DFT results

crystal & symmetry & case & method & remark & net magnetization [μ_B/atom] \\
\hline
Zr$_2$VCu$_3$ & R$\bar{3}$m, no. 166 & - & PBEsol & - & 0.16 \\
Ni$_6$CoPt & P$\bar{6}$m2, no. 187 & - & HSE06 & doubtful: the cell isn't fully relaxed & 1.03 \\
DySI & Pmmn & - & rVV10 & not the ground state & 1.67 \\
PdCrO$_4$ & I4$_1$md, no. 109 & (110) slab, 8.9 Å film & r2SCAN+rVV10 & - & 0.17 \\
Pd$_4$Fe$_3$Pt$_5$Co$_4$Ni$_4$ & I4mm, no. 107 & - & r2SCAN & - & 1.12 \\
TlNiO3 & Pnma & - & r2SCAN & - & 0.20 \\
Zr$_2$VTe$_6$ & C2/m, no. 12 & - & LDA & - & 0.16 \\
Ti6Ga2C & Fm-3m & (111) surface, 4.7 Å film & r2SCAN & - & 0.89 \\
VPd$_5$ & Cmmm, no. 65 & (010) slab, 11.4 Å film & r2SCAN & - & 0.20 \\
VAu$_3$ & P6$_3$/mmc, no. 194 & - & LDA & not the ground state & 0.59 \\
MnIr$_2$Ni$_6$ & P$\bar{1}$, no. 2 & (001) slab, 16.2 Å film & PBEsol & not the ground state & 0.42 \\
K$_2$CuO$_2$ & I4/mmm, no. 139 & (110) slab, 10.9 Å film & PBEsol+U & - & 0.20 \\
K2MnGeF6 & R-3 & (10-10) surface, 3.5 Å film & PBEsol+U & - & 0.50 \\
Np$_2$Rh$_2$In & P4/mbm, no. 127 & (100) slab, 7.5 Å film & PBEsol & - & 1.41 \\
V$_2$GaC & R3m, no. 160 & (11$\bar{2}$0) slab, 5.8 Å film & r2SCAN & - & 0.25 \\
Ti$_3$In$_2$ & - & (10$\bar{1}$1) surface slab, about 8 Å thick ({411} on the underlying cubic axes), with Tl for the outermost In & LDA & - & 0.21 \\